Computed values

rhombohedral SbB3O6 (space group R3)
functional: HSE06
calculated band gap Eg: 6.2 eV

tetragonal Li6MgTe4 (space group P42/nmc)
functional: r²SCAN
calculated density: 3.42 g/cm^3
energy relative to the most stable decomposition products: 16 meV/atom
E_coh: 3.00 eV per atom

monoclinic KNa11BiNb3O16 (space group Cm)
functional: r²SCANh
total magnetic moment per atom: 0.0 μB/atom

W3AlB3 (space group Cmcm)
functional: r²SCAN
volume: 11 Å^3/atom

orthorhombic LaNiIn (101) surface (space group Pnma)
functional: RPBE
RPBE molecular adsorption energy of N2: -0.87 eV

monoclinic Sr7LaCu4(CO4)(AsO4)7 (space group Pm)
functional: r²SCAN+U
volume: 15 Å^3/atom

cubic Rb2NaCrF6 (space group Fm-3m)
functional: r²SCAN+U
mean specific surface energy of the Wulff polyhedron: 0.53 J/m^2
percentage of total facet area from the dominant form in the equilibrium morphology: 36 %
flatness of the Wulff construction: 1
elongation of the equilibrium crystal shape: 1
sphericity (Wulff construction): 0.96
E_f of a 5 nm nanoparticle: -3.093 eV per atom

orthorhombic CdPt3O6 (space group Cmmm)
functional: r²SCAN
r2SCAN electronic dielectric constant: 11.29

orthorhombic Hf4GaC2 (011) surface (space group Cmcm)
functional: r²SCAN
E_surf: 2.3 J/m^2

TaSe3 (space group P21/m), (001) surface
functional: r²SCAN+rVV10
work function φ: 5.6 eV

cubic KBa12Sr3Ir8Ta8O48 (110) surface (space group F-43m)
functional: r²SCAN
E_surf: 1.8 J/m^2

trigonal Hf4TlGaPbN2 (space group P3m1)
functional: r²SCAN
G: 61 GPa
elastic modulus: 155 GPa

tetragonal Mn7Pd9 (111) surface (space group I4/mmm)
functional: r²SCAN
remark: on (111), S next to Mn, H to Pd
activation barrier Ea for H2S(ads) dissociation calculated with the r2SCAN functional: 0.15 eV
r²SCAN transition state energy for dissociative chemisorption of H2S: -0.32 eV

tetragonal Ti4Os5Ge (space group P4/m)
functional: r²SCAN
K0: 268 GPa

tetragonal ZrNbC2 (space group I41/amd)
functional: r²SCAN
total magnetic moment per atom: 0.0 μB/atom

orthorhombic BiSbO3 (space group Pnma)
functional: r²SCAN+rVV10
G: 18 GPa
elastic modulus: 46 GPa

monoclinic MoZn4In8Sn3P15O (102) surface (space group Pm)
functional: r²SCAN
E_surf: 0.8 J/m^2

Hg3(BF4)2F4 (space group R-3)
functional: HSE06+D3
calculated smallest direct gap: 4.10 eV
calculated Eg (with SOC): 3.61 eV
calculated density: 6.09 g/cm^3
energy relative to the most stable decomposition products: 5 meV/atom

monoclinic LiB4N4 (space group C2/m)
functional: HSE06
calculated band gap Eg: 3.4 eV

trigonal TlLaO3 (space group P3m1)
functional: HSE06
calculated band gap Eg: 1.5 eV

LiHgSbTe4 (space group I-4)
functional: a learned potential, on a structure that the potential relaxed and DFT didn't
volume after relaxation with a machine-learning interatomic potential instead of DFT: 32.09 Å^3/atom
E_f (MLIP energy and geometry, not DFT-relaxed): -0.249 eV per atom
energy relative to competing phases from a machine-learning potential, on a geometry optimized with the potential but not with DFT: 113 meV/atom

monoclinic Ba5Bi6TeCl30 (space group C2)
functional: HSEsol
total magnetic moment per atom: 0.0 μB/atom

cubic MgPdIn (space group F-43m)
functional: PBEsol
G: 19 GPa
elastic modulus: 52 GPa

Cu2CdGeSe2S2 (space group C2)
functional: r²SCAN+rVV10
mean specific surface energy of the Wulff polyhedron: 0.62 J/m^2

orthorhombic NaLa2Pd3 (space group Cmcm)
functional: r²SCAN
volume: 25 Å^3/atom

hexagonal LiBaP (space group P63/mmc)
functional: r²SCAN+rVV10
K0: 43 GPa

tetragonal LuPa3N4 (space group P4/nmm)
functional: PBEsol
total magnetic moment per atom: 0.0 μB/atom

tetragonal Pt6GeSi (space group I-42m)
functional: r²SCAN
enthalpy of formation: -0.4 eV per atom

trigonal Ba2Cu (space group P-3m1)
functional: r²SCAN+rVV10
largest local moment: 0.01 Bohr magnetons
magnetization: 0.01 T
spin polarization ratio at the Fermi energy (absolute value): 15 %

tetragonal LiAlS2 (113) surface (space group P-4m2)
functional: r²SCAN+rVV10
E_surf: 0.8 J/m^2

orthorhombic NaTlCu12Al16Th2O48 (space group Cmmm), neutral oxygen vacancy (V(O))
functional: r²SCAN
change in total supercell magnetisation on introducing a vacancy: 2 Bohr magnetons

rhombohedral Ca15MgIn31AlO64 (space group R3m)
functional: r²SCAN
total magnetic moment per atom: 0.0 μB/atom